Simulation summary

Within PW91, ordered AlSb0.25As0.75 in P3m1, #156 is found to have a hole effective mass mh* harmonically averaged over directions of 0.264 m₀.
Within PBE+D3(BJ), a 2D sheet of MoSe2 (molybdenum diselenide) (bilayer, parallel stacking, Se over Se) is found to have an ionization energy of 5.3 eV.